Computed values

When C49 zirconium disilicide is calculated with r2SCAN, the shear modulus is 101 GPa and the Young's modulus is 241 GPa. Measurements on it find a Young's modulus of 234.8 GPa (orthorhombic).
When MgSc$_{2}$B$_{6}$ (space group P6/mmm, No. 191) is calculated with r2SCAN, the net moment is 0.00 μB/atom.
We ran r2SCAN+rVV10 on a (110)-oriented InSi$_{2}$P surface (space group Pmn2$_{1}$, No. 31) and found that its surface energy is 0.94 J/m2.
We ran r2SCAN+U on TaNi$_{3}$Li$_{3}$O$_{7}$ (space group R3, No. 146) (temperature: 300) (remark: without scattering by spins) and found that its lattice thermal conductivity in its best direction at 300 K by the Boltzmann equation in r2SCAN+U is 5.29 W/(m K), its mean lattice thermal conductivity with one isotope of each element at 300 K by the Boltzmann equation in r2SCAN+U is 5.17 W/(m K), its lattice thermal conductivity along a at 300 K by the Boltzmann equation in r2SCAN+U is 5.29 W/(m K), its lattice thermal conductivity along b at 300 K by the Boltzmann equation in r2SCAN+U is 5.29 W/(m K) and its lattice thermal conductivity along c at 300 K by the Boltzmann equation in r2SCAN+U is 4.83 W/(m K).
When RaNiO$_{3}$ (space group Cmc2$_{1}$, No. 36) is calculated with r2SCAN+U, the free path beyond which half of the heat is carried at 300 K by the Boltzmann equation in r2SCAN+U is 8.5 nm and the share of the heat-carrying phonons' scattering that is by four-phonon collisions at 300 K by the Boltzmann equation in r2SCAN+U is 25.0 %.
We ran r2SCAN on the (100) surface of AgGaGe2P4 (space group I-42m) and found that its surface energy is 0.78 J/m2.
When Nb$_{2}$Zr (space group P$\bar{3}$m1, No. 164) (spin-orbit: if heavy) is calculated with r2SCAN, the logarithmic mean energy of the phonons that couple is 10.3 meV, the London penetration depth without defects in r2SCAN, with any correction for spin-orbit coupling is 63 nm, the coherence length without defects in r2SCAN, with any correction for spin-orbit coupling is 10 nm, the spread of the superconducting gap over the Fermi surface in r2SCAN, with any correction for spin-orbit coupling is 20 % and the product of λ and the phonons' mean square energy in r2SCAN, with any correction for spin-orbit coupling is 301 meV².
We ran r2SCAN on OsNbSb (space group F$\bar{4}$3m, No. 216) and found that its volume is 19.9 Å³/atom.
When MoTi$_{2}$Si (space group Ama2, No. 40) is calculated with r2SCAN, the volume is 15.0 Å³/atom.
When Ga$_{2}$InCa$_{2}$GeSi$_{2}$O$_{12}$F (space group P2$_{1}$/m, No. 11) is calculated with G0W0 with spin-orbit coupling, the computed band gap is 5.27 eV.
We ran r2SCAN+rVV10 on a (10$\bar{1}$)-oriented surface of tantalum diarsenide (TaAs$_{2}$) (space group C2/m, No. 12) and found that its work function is 5.07 eV.
We ran HSE06 on Ac2O3 (space group Cmcm) and found that its computed least direct gap is 4.83 eV.